| Formula | Case | Theory | Remark | ⁶⁷Zn quadrupolar coupling constant C_Q [MHz] |
|---|---|---|---|---|
| non-crystalline InGaZnO4 formed by cooling at 270 kelvin per picosecond | Zn atom (bonded to 4 O; 2.47 Å from the defect) at interstitial H (charge +1; as a hydroxyl; nearest metals Zn at 2.5 Å, In at 2.8 Å, In at 2.8 Å, Ga at 3.0 Å and In at 3.1 Å) | LAK on r2SCAN geometries | such values missed their lab check; a learned potential made the glass; the sign means little, as η is near 1 | -20.6 |